DFT results

Calculations on CdPb₂S₃ [Immm] (+1.6% biaxial strain in the (001) plane) with WC yield an energy relative to the unstrained cell of 4.481 meV/atom and a mean in-plane stress, positive in tension of 1.826 GPa.
With r2SCAN+rVV10, we obtain for AgTlTe [Pnma] (+1.6% biaxial strain in the (001) plane) an energy relative to the unstrained cell of 1.229 meV/atom and a mean in-plane stress, positive in tension of 0.439 GPa.
With PET-MAD-S 1.6 (machine-learned potential), we obtain for ScAgGa [P-6m2] (+1.5% uniaxial strain along [1-100], other dimensions held) an energy relative to the unstrained cell of 2.301 meV/atom and a uniaxial stress, positive in tension of 2.611 GPa.
Calculations on CdCN₂ [R-3m] (+2.4% shear strain between [11-20] and [1-100]) with DFT (PBEsol) yield an energy relative to the unstrained cell of 0.686 meV/atom and a shear stress of 0.698 GPa.
Calculations on ZnSnP₂ [P-4m2] (+1.6% biaxial strain in the (001) plane, other dimensions held) with DFT (PBEsol) yield an energy relative to the unstrained cell of 5.504 meV/atom and a mean in-plane stress, positive in tension of 2.494 GPa.
With r2SCAN meta-GGA, we obtain for Na₂GeBr₂Cl₂ [Cmmm] (+1% uniaxial strain along [010]) an energy relative to the unstrained cell of 0.282 meV/atom and a uniaxial stress, positive in tension of 0.332 GPa.
Calculations on Ga₅AlP₄Sb₂ [Pmm2] (+1.5% biaxial strain in the (001) plane, other dimensions held) with r2SCAN meta-GGA yield an energy relative to the unstrained cell of 5.281 meV/atom and a mean in-plane stress, positive in tension of 2.381 GPa.
Calculations on chalcostibite CuSbS2 [Pnma] (-1.2% biaxial strain in the (100) plane) with DFT (PBEsol) yield an energy relative to the unstrained cell of 2.518 meV/atom and a mean in-plane stress, positive in tension of -1.717 GPa.
With vdW-DF2, we obtain for ordered Mg₀.₇₅Zn₀.₂₅O [Pmmm] (+1.2% biaxial strain in the (001) plane) an energy relative to the unstrained cell of 2.667 meV/atom and a mean in-plane stress, positive in tension of 3.705 GPa.
Calculations on LiSeSbS [Pm] (+4.5% shear strain between [001] and [010]) with DFT (PBEsol) yield an energy relative to the unstrained cell of 0.741 meV/atom and a shear stress of 0.320 GPa.
Calculations on VCo2Zn [P4/mmm] (+1.5% shear strain between [110] and [001]) with PET-OMat-S (machine-learned potential) yield an energy relative to the unstrained cell of 0.740 meV/atom and a shear stress of 1.328 GPa.
Calculations on rhombohedral Ba₂BiSbO₆ (+1% biaxial strain in the (0001) plane) with PET-OMAD-S (machine-learned potential) yield an energy relative to the unstrained cell of 2.044 meV/atom and a mean in-plane stress, positive in tension of 2.095 GPa.
Calculations on wurtzite ZnS [P6₃mc] (-4.5% uniaxial strain along [1-100]) with r2SCAN meta-GGA yield an energy relative to the unstrained cell of 12.10 meV/atom and a uniaxial stress, positive in tension of -4.246 GPa.
With DFT (PBEsol), we obtain for Al₄NAs₃ [Amm2] (+3% biaxial strain in the (010) plane, other dimensions held) an energy relative to the unstrained cell of 18.31 meV/atom and a mean in-plane stress, positive in tension of 4.839 GPa.
Calculations on Ba₂InO₃Br [P4/nmm] (+2% biaxial strain in the (001) plane, other dimensions held) with r2SCAN meta-GGA yield an energy relative to the unstrained cell of 8.712 meV/atom and a mean in-plane stress, positive in tension of 3.262 GPa.
Calculations on ZnSnSb₂ [I-42d] (+3.6% biaxial strain in the (001) plane, other dimensions held) with optPBE-vdW yield an energy relative to the unstrained cell of 20.88 meV/atom and a mean in-plane stress, positive in tension of 2.638 GPa.
Calculations on rock-salt BaO [Fm-3m] (+1% biaxial strain in the (110) plane) with rigid-ion Morse (force field) yield an energy relative to the unstrained cell of 1.294 meV/atom and a mean in-plane stress, positive in tension of 0.989 GPa.
Calculations on TiGeO₄ [Cmmm] (+1.5% uniaxial strain along [001]) with rMS-RPBEl yield an energy relative to the unstrained cell of 2.192 meV/atom and a uniaxial stress, positive in tension of 5.202 GPa.
Calculations on Ba₄SrAu₂S₇O [Cm] (+3% biaxial strain in the (100) plane, other dimensions held) with DFT (PBEsol) yield an energy relative to the unstrained cell of 10.89 meV/atom and a mean in-plane stress, positive in tension of 2.083 GPa.
Calculations on pyrochlore Lu₂Ti₂O₇ (+1% uniaxial strain along [001]) with r2SCAN meta-GGA yield an energy relative to the unstrained cell of 1.119 meV/atom and a uniaxial stress, positive in tension of 3.161 GPa.
Calculations on Zn₂CdHgS₃Se [Pm] (-1.2% biaxial strain in the (001) plane) with DFT (PBEsol) yield an energy relative to the unstrained cell of 2.020 meV/atom and a mean in-plane stress, positive in tension of -1.192 GPa.
Calculations on Ba₂Pd₂SiGe₅ [Amm2] (+3.6% shear strain between [010] and [100]) with DFT-LDA (remark: doubtful) yield an energy relative to the unstrained cell of 2.753 meV/atom.
With rev-vdW-DF2, we obtain for ordered Zr₀.₅Ti₀.₅Te₂ [P2/m] (+1.8% shear strain between [010] and [100]) an energy relative to the unstrained cell of 0.586 meV/atom and a shear stress of 0.372 GPa.
Calculations on LiTaIrAl [F-43m] (+1.5% biaxial strain in the (001) plane) with PET-MAD-S 1.6 (machine-learned potential) yield an energy relative to the unstrained cell of 4.523 meV/atom and a mean in-plane stress, positive in tension of 3.365 GPa.